First-principles data

crystal  space group  system  functional  result  measured
tetragonal ordered Na0.5Li0.5CuSe  P4mm, tetragonal  uniaxial strain ε = +3% along [001]  HSE06  calculated bandgap energy 1.47 eV  -
trigonal Hf2ZrSe6  P-3m1, trigonal  (0001) in-plane biaxial strain of -2.4%  PET-OMat-S+D3(BJ) (machine-learned potential)  strain energy 12.01 meV atom⁻¹; mean in-plane stress (negative in compression) -3.306 GPa  -
Ge2S3Se  -  sheet  PBE  calculated bandgap energy 0.24 eV  -
tetragonal ordered Si0.25Ge0.75  P-4m2, tetragonal  -  LAK  atomic volume 23.2 Å³ per atom  -
orthorhombic AuAlF4  Cmmm, orthorhombic  -  HSE06@PBE  calculated bandgap energy 1.79 eV  -
Ge2Au2Te5  P-3m1  P-3m1 order with 29% unlike pairs  r2SCAN  average DOS within approximately ±0.4 eV of the Fermi level 0.403 states/eV per atom  -
antimonselite (Sb2Se3)  -  (100) in-plane biaxial strain of +3%  HSE06@PBE  calculated minimum direct band gap 1.462 eV  unstrained Sb2Se3 (Pnma): smallest direct gap 1.22 eV
trigonal MgSn2O3  P3m1, trigonal  -  PBE  ΔHf -1.46 eV per atom  -